Calculated properties

## hexagonal CuSe, uniaxial strain ε = +2% along [0001]
DFT (PBEsol) results
mean transverse strain ε_trans: -0.257 %

## iron platinum germanide (Fe₆PtGe) in P4/mmm, no. 123, uniaxial strain ε = -0.8% along [001]
DFT (PBE) results
mean transverse strain ε_trans: 0.355 %